Simulation summary

Formula & Symmetry & System & Theory & Result \\
\hline
VCr3Si & R3m & temperature: 300 & r²SCAN & r2SCAN BTE 4ph share of heat-carrying phonon scattering at T = 300 K 5.0 %; r2SCAN BTE mean free path Λ$_{50}$ at 50% thermal conductivity accumulation at 300 K 73.5 nm \\
orthorhombic SiS$_{2}$ & No. 33 & wavelength: 248, thickness: 2000, diameter: 50, bias: 3, gap: HSE06, bands: semilocal & a photodiode's simulation (drift-diffusion, with HSE06's gap and AMSET on r2SCAN's bands) & photodiode f$_{3dB}$ 1.54 GHz; quantum efficiency η at λ = 248 nm 100 %; product of 3 dB bandwidth and QE 1.54 GHz; saturation photocurrent density 75.5 A/cm² \\